Formula; System; Method; Remark; Enthalpy of reaction at 298 K [kJ/mol]
the gas-phase ligand exchange Co(tmeda)Cl2 + SiH2Cl2 → CoH(tmeda)Cl + SiHCl3; tmeda: tetramethylethylenediamine; r2SCAN-D4//ωB97X-D3(BJ); not checked against measurements; 83.5